Computed values

rev-vdW-DF2 gives CHCCCHO adsorbed on Ir(100) a nearest-neighbour C_ads–Ir_surf distance of 2.03 angstrom, a nearest-neighbour O_ads–Ir_surf distance of 2.16 angstrom, a longest intra-adsorbate C-H bond length of 1.10 angstrom, a maximum C–C bond distance in the adsorbate of 1.42 angstrom and a r(C–O) within the adsorbate of 1.34 angstrom.